TaSn2 in No. 151, Bi_{Sn} defect, 1 in 18 by r2SCAN+SOC => density of states within about 0.4 eV of the Fermi energy 0.402 states/eV per atom
NaAlAsO4F in No. 15, (010)-oriented surface, 8.5 Å film by optPBE-vdW => electron affinity 4.20 eV
Ta3W3Mo in No. 160, (11-20)-oriented surface, 6.8 Å film by DFT-r2SCAN => electron work function 4.80 eV
WNi3Zn2 in No. 123, (101)-oriented surface, 12.9 Å film by DFT-r2SCAN => mean nearest-neighbour distance 2.479 Å, slab thickness between the outermost nuclei 12.03 Å, shortest interatomic distance 2.435 Å
Pt6Pd4Si5 in C2, Ir substituting for Pt (site 5 of 6), 1 in 12 by DFT-r2SCAN => cell parameter a 5.701 Å, lattice constant b 28.22 Å, unit-cell parameter c 4.031 Å, mean distance between the dopant and its 4 nearest neighbours 2.407 Å, volumetric strain based on volume per atom -0.540 %
HfAg3S4 in P-43m, neutral Ag-on-Hf antisite, 32-atom cell, from the pure elements by AM05 (remark: doubtful: it includes the strain energy of another functional's geometry) => E_form 6.82 eV
WIr3 in No. 59, (100)-oriented surface, 8.7 Å film by BEEF-vdW (remark: doubtful: it includes the strain energy of another functional's geometry) => surface energy 2.67 J m-2
SrYAu2Al2 in Pmn21 by DFT-PBEsol => computed energy band gap 0.00 eV
rock-salt ZrN by DFT-r2SCAN => cell parameter a 4.588 Å; vs observed: a = 4.567 Å (NaCl type)
Ti4Pd4Zn in No. 139, neutral Zn_{Ti} defect, 27-atom cell by vdW-DF2 => density of states within about 0.4 eV of the Fermi energy 0.976 states/eV per atom
Sr2Au2Sb in Immm, (010) surface, 9.9 Å film by DFT-r2SCAN => mean nearest-neighbour distance 2.997 Å, slab thickness between the outermost nuclei 9.541 Å, shortest interatomic distance 2.727 Å
Ca2GeP2 in No. 36, (100)-oriented surface, 5.7 Å film by DFT-PBEsol => surface energy 0.81 J m-2